Computed values

Compound & Symmetry & Method & Result \\
\hline
BaTa2F11 & Ibam & r2SCAN meta-GGA & partial DOS of Ba 5d states at E$_F$ per eV and Ba atom 0.005; partial DOS of Ta 5d states at E$_F$ per eV and Ta atom 0.35; partial DOS of F 2p states at E$_F$ per eV and F atom 0.016 \\
tetragonal HfZrSb (hafnium zirconium antimonide) & P4/nmm, no. 129 & r2SCAN meta-GGA & partial DOS of Hf 5d states at E$_F$ per eV and Hf atom 0.79; partial DOS of Zr 4d states at E$_F$ per eV and Zr atom 0.94; partial DOS of Sb 5s states at E$_F$ per eV and Sb atom 0.010; partial DOS of Sb 5p states at E$_F$ per eV and Sb atom 0.080 \\